First-principles data

Co at the Σ11 STGB (boundary plane (332), tilt axis [1$\bar{1}$0]) in fcc Cu, segregant areal density 0.83 nm^-2
functional: r2SCAN
remark: this method missed its lab check; the solute's site lies off the boundary plane
segregation energy at the most favorable segregation site, referenced to the lowest-energy bulk Cu site (negative means segregation is favorable): 0.00 eV